Simulation summary

Interstitial Rh in diamond cubic Si (Fd-3m) (charge 0, spin 1/2, about C2v symmetry, nucleus: Si with 4 Si at 2.35 to 2.36 Å, 4.53 Å from the atom with the most spin, mean of 4 alike) was studied in hybrid DFT (HSE06) (remark: sensitive to the k-mesh; the isotropic part lacks core polarization), where its isotropic hyperfine constant a(²⁹Si) equals -15.0 MHz and its ²⁹Si dipolar hyperfine coupling T (A∥ = a_iso + 2T) equals -2.13 MHz.